With RPA@r2SCAN, we obtain for B19 PtTi a formation energy per atom of -0.96 eV atom⁻¹.

With PBEsol, we obtain for Al2InN6Y3 (space group C2/m, no. 12) a formation energy per atom of -1.10 eV atom⁻¹.

Calculations on HfRu3Ti2 (space group P4/mmm, no. 123) with HSE06 yield a formation energy per atom of -0.98 eV atom⁻¹.

With r2SCAN-L, we obtain for Ti3Mo2WGe2Si (space group Amm2) a formation energy per atom of -0.44 eV atom⁻¹.

With PBEsol, we obtain for Cu3MoAs2 (space group P-4m2) a formation energy per atom of 0.00 eV atom⁻¹.

With PBEsol, we obtain for In3AlP3Sb (space group Pmm2) a formation energy per atom of -0.20 eV atom⁻¹.

With MS1, we obtain for AsMg4P2Rb (space group P4/mmm, no. 123) a formation energy per atom of -0.72 eV atom⁻¹.

With r2SCAN+SOC, we obtain for Mo4Ru (space group I4/m) a formation energy per atom of 0.10 eV atom⁻¹.

With HSE06+D3(BJ), we obtain for PtS4Se2Te2Ti3 (space group P1, no. 1) a formation energy per atom of -1.09 eV atom⁻¹.

With PET-OMAD-S (machine-learned potential), we obtain for GeHgLi2S2Se2 (space group C2, no. 5) a formation energy per atom of -0.70 eV atom⁻¹.

Calculations on ordered In0.5Al0.5S (space group I2_12_12_1, no. 24) with PET-OMAD-S (machine-learned potential) yield a formation energy per atom of -0.66 eV atom⁻¹.

With r²SCAN, we obtain for ordered NiMo0.5W0.5Ge2Si2 (space group C222, no. 21) a formation energy per atom of 0.21 eV atom⁻¹.